[PET-OMAD-S (machine-learned potential)] Y2Ir3Ga (#166), Ge_{Ga} center, 1 out of 4: energy of substitution = -0.10 eV
[MACE-MPA-0 (machine-learned potential)] L10 VIr (#123), Pt_{V} center, 1 out of 16: energy of substitution = 0.23 eV
[revTPSS] Bi2Si3O9 (P63/m), S substituting for O (next to 2 Si), 1 in 18 (remark: doubtful: it includes the strain energy of another functional's geometry): energy of substitution = 3.84 eV
[r2SCAN+rVV10] In2Ga4BP7 (#8), Si_{In} center (site 2 of 2), 1 out of 4 (remark: doubtful: it includes the strain energy of another functional's geometry): energy of substitution = 0.84 eV
[DFT (r2SCAN)] IrRh (#166), Cu_{Ir} center, 1 out of 16 (remark: doubtful): energy of substitution = 0.16 eV
[hybrid DFT (HSE06)] cadmium bromide, Zn_{Cd} center in a sheet, 1 out of 12: energy of substitution = 0.21 eV
[DFT (r2SCAN)] Pt7Ag5 (#8), Ga_{Pt} center (site 5 of 7), 1 out of 21: energy of substitution = -1.19 eV
[DFT-PBEsol] gallium(III) telluride (#109), Ti_{Ga} center, 1 out of 12 (remark: doubtful): energy of substitution = -0.07 eV
[hybrid DFT (HSE06)] A15 niobium-germanium (#223), Li_{Ge} center, 1 out of 8: energy of substitution = 3.12 eV
[DFT (r2SCAN)] Sr3Nb2O7 (#139), Ta_{Nb} center, 1 out of 4: energy of substitution = -0.26 eV
[DFT (r2SCAN)] RaPdO2 (#63), Se_{O} center, 1 out of 16: energy of substitution = 1.75 eV
[DFT (r2SCAN)] FePt3Ni12 (#69), Au_{Ni} center (next to 8 Ni and 4 Pt), 1 out of 24: energy of substitution = 0.72 eV
[vdW-DF-C09] Ca2Ag5Zn5 (#47), Y_{Ca} center (next to 10 Ag and 8 Zn), 1 out of 4 (remark: doubtful: it includes the strain energy of another functional's geometry): energy of substitution = -0.16 eV
[DFT (r2SCAN)] TiCuAl5 (#160), Mn_{Ti} center, 1 out of 4 (remark: doubtful: it includes the strain energy of another functional's geometry): energy of substitution = -0.09 eV
[hybrid DFT (HSE06)] Ta5Mo4 (P-3m1), Nb substituting for Ta (site 3 of 3), 1 in 20 (remark: doubtful: it includes the strain energy of another functional's geometry): energy of substitution = 0.05 eV
[DFT (LDA)] Ge3SiC (#12), P_{C} center, 1 out of 6 (remark: doubtful: it includes the strain energy of another functional's geometry): energy of substitution = -1.90 eV
[DFT-PBEsol] Mg3Au2Ag2 (#12), In_{Mg} center (next to 2 Ag, 6 Au and 6 Mg), 1 out of 12: energy of substitution = 0.58 eV
[hybrid DFT (HSE06)] silica (#122), Mg_{Si} center, 1 out of 16 (remark: doubtful: it includes the strain energy of another functional's geometry): energy of substitution = 7.86 eV
[r2SCAN+rVV10+SOC] chalcopyrite AgGaS2 (I-42d), Lu substituting for Ag, 1 in 10: energy of substitution = -0.24 eV
[DFT-PBEsol] TiAl3-type Pd3In, Sb_{Pd} center (site 2 of 2), 1 out of 24 (remark: doubtful): energy of substitution = 0.48 eV
[DFT-PBEsol] A15 Ti3Pt, Ca_{Ti} center, 1 out of 24: energy of substitution = 2.69 eV
[DFT-PBEsol] Mg8SiSn3 (#221), Bi_{Sn} center, 1 out of 6 (remark: doubtful): energy of substitution = 0.07 eV
[DFT-PBEsol] ScCo2ZnGe2 (P-3m1), Al substituting for Co, 1 in 12: energy of substitution = 1.08 eV
[hybrid DFT (HSE06)] Ga4Al2P3As3 (#115), Si_{Ga} center (site 1 of 2), 1 out of 16 (remark: doubtful): energy of substitution = 1.81 eV